Computed values

| formula | case | method | remark | first VDE of the corresponding monoanion [eV] |
|---|---|---|---|---|
| gaseous SiF3(hmds) | name: (bis(trimethylsilyl)amino)trifluorosilane | PBE0-D3(BJ)//ωB97X-D3(BJ) | not checked against measurements; the ion is at best metastable | 2.24 |
| gaseous Hf(SiH3)(NMe2)3 | name: tris(dimethylamido)(silyl)hafnium | r²SCAN-D4//ωB97X-D3(BJ) | not checked against measurements; the ion is at best metastable | 0.49 |